Simulation summary

- monoclinic S1 Se2 Te3 Zn6 (Pm), neutral Se$_{\mathrm{i}}$ defect, relative to the pure elements, supercell of 24 atoms: SevenNet-l3i5+D3(BJ) (machine-learned potential) formation energy 1.4 eV
- cubic Cu4 Ir1 Ta1 (F$\bar{4}$3m), neutral V$_{\mathrm{Ta}}$ defect, relative to the pure elements, supercell of 24 atoms: r2SCAN formation energy 3.9 eV
- monoclinic Cu1 In1 Pd4 (C2/m), neutral V$_{\mathrm{Cu}}$ defect, relative to the pure elements, supercell of 36 atoms: r2SCAN formation energy 1.2 eV
- TiPt2CuAl2 (P2/m), neutral Al vacancy (next to 2 Al, 2 Cu, 4 Pt and 2 Ti), 36-atom cell, from the pure elements: PBEsol formation energy 2.2 eV
- tetragonal Al2 Hf1 V1 (P4/mmm), neutral Vac$_{\mathrm{V}}$ defect, relative to the pure elements, supercell of 32 atoms: PET-OMat-S (machine-learned potential) formation energy 0.7 eV
- Al7PAs6 (R3m), neutral As vacancy (site 4 of 6), 42-atom cell, from the pure elements: PBEsol formation energy 3.9 eV
- Ti8N4O (P-4m2), neutral N interstitial, 26-atom cell, from the pure elements: TM (remark: doubtful: it includes the strain energy of another functional's geometry) formation energy -3.5 eV
- tetragonal Mn1 Ni5 Sb1 (P4/mmm), neutral V$_{\mathrm{Sb}}$ defect, relative to the pure elements, supercell of 28 atoms: r2SCAN formation energy 3.2 eV
- Ni6ZnSn (P-6m2), neutral Zn-on-Ni antisite (site 1 of 2), 24-atom cell, from the pure elements: r2SCAN formation energy -0.2 eV
- monoclinic Mg3 S7 Zn4 (Cm), neutral V$_{\mathrm{Mg}}$ defect (site 1 of 3), relative to the pure elements, supercell of 42 atoms: mBEEF (remark: doubtful: it includes the strain energy of another functional's geometry) formation energy 6.3 eV
- rhombohedral B4 In1 N4 P1 (R3m), neutral V$_{\mathrm{B}}$ defect (site 1 of 4), relative to the pure elements, supercell of 40 atoms: r2SCAN formation energy 1.6 eV
- hexagonal La2 Pt1 Se1 (P6$_{3}$/mmc), neutral Pt$_{\mathrm{Se}}$ defect, relative to the pure elements, supercell of 32 atoms: rev-vdW-DF2 (remark: doubtful: it includes the strain energy of another functional's geometry) formation energy 2.1 eV
- tetragonal Ga1 Pd4 Sn1 Zn2 (P4/mmm), neutral Sn$_{\mathrm{Pd}}$ defect, relative to the pure elements, supercell of 32 atoms: r2SCAN+SOC formation energy 2.4 eV
- HfZr3Bi4 (Pmmn), neutral Zr vacancy (next to 6 Bi, 1 Hf and 3 Zr), 32-atom cell, from the pure elements: rVV10 (remark: doubtful: it includes the strain energy of another functional's geometry) formation energy 1.9 eV
- triclinic ordered In$_{0.125}$Ga$_{0.75}$Al$_{0.125}$P (P1), neutral V$_{\mathrm{P}}$ defect (site 6 of 8), relative to the pure elements, supercell of 32 atoms: HSE06 (remark: doubtful: it includes the strain energy of another functional's geometry) formation energy 2.3 eV
- tetragonal ordered Sc$_{0.2}$Al$_{0.8}$N (I$\bar{4}$m2), neutral Al$_{\mathrm{i}}$ defect, relative to the pure elements, supercell of 50 atoms: LDA (remark: doubtful: it includes the strain energy of another functional's geometry) formation energy 4.7 eV
- tetragonal F1 Se1 Y1 (P4/nmm), neutral V$_{\mathrm{Se}}$ defect, relative to the pure elements, supercell of 24 atoms: SevenNet-l3i5 (machine-learned potential) formation energy 3.7 eV
- Mg2Ag3Cd3 (P-6m2), neutral Ag-on-Mg antisite (site 2 of 2), 24-atom cell, from the pure elements: r2SCAN+D3(BJ) (remark: doubtful: it includes the strain energy of another functional's geometry) formation energy 0.4 eV
- CuF3 (Im-3), neutral F interstitial, 32-atom cell, F-rich: PET-MAD-S 1.6 (machine-learned potential) (remark: doubtful: the cells may differ in a second way, such as a distortion that only some of them made, so their differences needn't come from the stated change) formation energy 1.6 eV
- In7AlP8 (Fmm2), neutral P-on-In antisite (site 1 of 3), 32-atom cell, from the pure elements: HSE06 (remark: doubtful: it includes the strain energy of another functional's geometry) formation energy 2.9 eV
- VNi3Se4 (P-43m), neutral Ni-on-V antisite, 32-atom cell, from the pure elements: PBEsol formation energy 1.5 eV
- orthorhombic Mo5 N4 Ti2 V1 (Pmm2), neutral Vac$_{\mathrm{Ti}}$ defect (site 2 of 2), relative to the pure elements, supercell of 24 atoms: r2SCAN formation energy 3.5 eV
- MgBeSe2 (Cm), neutral Se vacancy (next to 2 Be), 48-atom cell, from the pure elements: PBEsol formation energy 3.9 eV
- tetragonal Ge3 La2 Mn1 Rh4 (P$\bar{4}$m2), neutral C$_{\mathrm{i}}$ defect, relative to the pure elements, supercell of 30 atoms: PBEsol (remark: not the ground state) formation energy 1.3 eV
- cubic Co3 N1 Pd1 (Pm$\bar{3}$m), neutral V$_{\mathrm{N}}$ defect, relative to the pure elements, supercell of 40 atoms: PBEsol formation energy 1.0 eV
- CaCuPtGe2 (I-4m2), neutral Pt-on-Ge antisite, 25-atom cell, from the pure elements: r2SCAN+SOC (remark: doubtful: it includes the strain energy of another functional's geometry) formation energy 0.1 eV
- triclinic Ag2 Cu1 O4 P1 (P1), neutral V$_{\mathrm{O}}$ defect (site 3 of 4), relative to the pure elements, supercell of 32 atoms: r2SCAN formation energy 3.6 eV
- monoclinic ordered Cd$_{0.8}$Zn$_{0.2}$S$_{0.8}$Te$_{0.2}$ (Cm), neutral V$_{\mathrm{S}}$ defect (site 4 of 4), relative to the pure elements, supercell of 30 atoms: LDA (remark: doubtful: it includes the strain energy of another functional's geometry) formation energy 3.5 eV
- hexagonal KLiSO$_{4}$, neutral V$_{\mathrm{Li}}$ defect, relative to the pure elements, supercell of 42 atoms: SCAN+rVV10 (remark: doubtful: it includes the strain energy of another functional's geometry) formation energy 5.9 eV
- tetragonal Co1 In5 Sc1 (P4/mmm), neutral Sc$_{\mathrm{Co}}$ defect, relative to the pure elements, supercell of 28 atoms: r2SCAN+rVV10 formation energy 0.9 eV
- orthorhombic Al1 In1 Zn1 Zr1 (Pmmm), neutral V$_{\mathrm{In}}$ defect, relative to the pure elements, supercell of 32 atoms: LDA (remark: doubtful: it includes the strain energy of another functional's geometry) formation energy 1.7 eV
- Ti5Ge2Si (Fmmm), neutral Si-on-Ti antisite (11-fold site), 32-atom cell, from the pure elements: PBEsol formation energy 1.3 eV